Computed values

formula  symmetry  system  theory  result
CuTiZrS₄  Imma  -  HISS  density of electronic states g(E) within roughly 0.4 eV on either side of the Fermi level 0.355 states/eV per atom
B2 CoAl  Pm-3m  -  PBEsol+SOC  density of electronic states g(E) within roughly 0.4 eV on either side of the Fermi level 0.477 states/eV per atom
Fe₅Co₃NiPd  Cm  -  DFT-PBEsol  density of electronic states g(E) within roughly 0.4 eV on either side of the Fermi level 0.905 states/eV per atom; spin polarization around the Fermi energy -61.58 %; largest local spin magnetic moment μ_spin 2.751 Bohr magnetons
Sc8C3O  R-3m  neutral C interstitial, 48-atom cell  optB86b-vdW  density of electronic states g(E) within roughly 0.4 eV on either side of the Fermi level 0.662 states/eV per atom
WC-type ruthenium monoboride  -  Zn(Ru) defect, with 25% zinc  DFT-r2SCAN  density of electronic states g(E) within roughly 0.4 eV on either side of the Fermi level 0.248 states/eV per atom
L12 TaRh₃  -  -  vdW-DF3-opt2  density of electronic states g(E) within roughly 0.4 eV on either side of the Fermi level 0.629 states/eV per atom
MgNiSi  I4/mmm  Al(Si) defect, 1 out of 10  HSE12s  density of electronic states g(E) within roughly 0.4 eV on either side of the Fermi level 0.316 states/eV per atom
Pt2PdGe  Fmmm  -  optB88-vdW  density of electronic states g(E) within roughly 0.4 eV on either side of the Fermi level 0.360 states/eV per atom
Ti₄SnBiN₂  P6̄m2  V(N) (q = 0) defect, calculated in a cell of 32 atoms  DFT-HSE06  density of electronic states g(E) within roughly 0.4 eV on either side of the Fermi level 0.499 states/eV per atom
NbAgIn2  P4/mmm  neutral In vacancy, 32-atom cell  optB88-vdW  density of electronic states g(E) within roughly 0.4 eV on either side of the Fermi level 0.413 states/eV per atom
LaHfAu₂Ga₂  Amm2  -  DFT-HSE06  density of electronic states g(E) within roughly 0.4 eV on either side of the Fermi level 0.522 states/eV per atom
ZrAuCu  P6̄m2  Cd(Cu) defect, 1 out of 12  DFT (LDA)  density of electronic states g(E) within roughly 0.4 eV on either side of the Fermi level 0.604 states/eV per atom
YScCu  P31m  neutral Cu vacancy (3-fold site), 27-atom cell  r²SCAN+D3(BJ)  density of electronic states g(E) within roughly 0.4 eV on either side of the Fermi level 0.799 states/eV per atom
Ti3Co5B2  P4/mbm  -  DFT-HSE06  density of electronic states g(E) within roughly 0.4 eV on either side of the Fermi level 0.299 states/eV per atom
LaIr2Al3  Cmcm  -  DFT-HSE06  density of electronic states g(E) within roughly 0.4 eV on either side of the Fermi level 0.378 states/eV per atom
SrIr2GaSn  Cmme  Bi substituting for Sn, 1 in 6  DFT-HSE06  density of electronic states g(E) within roughly 0.4 eV on either side of the Fermi level 0.350 states/eV per atom
Sc₆ZnIn  P4/mmm  V(Sc) (q = 0) defect (next to 4 In and 8 Sc), calculated in a cell of 32 atoms  DFT-r2SCAN  density of electronic states g(E) within roughly 0.4 eV on either side of the Fermi level 1.268 states/eV per atom
Ni₆ZnGa₈  R3̄  -  DFT-r2SCAN  density of electronic states g(E) within roughly 0.4 eV on either side of the Fermi level 0.298 states/eV per atom
Pt₄PdS₈  R3̄m  Pdᵢ (q = 0) defect, calculated in a cell of 26 atoms  DFT-PBEsol  density of electronic states g(E) within roughly 0.4 eV on either side of the Fermi level 0.349 states/eV per atom
ZrNi₃Ge₂Si₂  Pm  -  v2-sregTM  density of electronic states g(E) within roughly 0.4 eV on either side of the Fermi level 0.406 states/eV per atom
Pt₃Cu₂Al₃  P4mm  Al(Cu) (q = 0) defect (next to 8 Al and 4 Pt), calculated in a cell of 32 atoms  DFT-PBEsol  density of electronic states g(E) within roughly 0.4 eV on either side of the Fermi level 0.379 states/eV per atom
Pd₃Cu₂Sb  P2/m  -  HISS  density of electronic states g(E) within roughly 0.4 eV on either side of the Fermi level 0.242 states/eV per atom
LaMnIn₅  P4/mmm  La(Mn) (q = 0) defect, calculated in a cell of 28 atoms  DFT-PBEsol  density of electronic states g(E) within roughly 0.4 eV on either side of the Fermi level 0.623 states/eV per atom; spin polarization around the Fermi energy -13.79 %; net spin magnetization integrated over the cell 7.645 Bohr magnetons; largest local spin magnetic moment μ_spin 2.916 Bohr magnetons
CsCl-type RhIn  -  Cd(Rh) defect, 1 out of 16  DFT (LDA)  density of electronic states g(E) within roughly 0.4 eV on either side of the Fermi level 0.519 states/eV per atom